DFT results

Ac2SeF4 (R-3m) was studied in r²SCAN, where its distance to the next valence band equals 0.00 eV.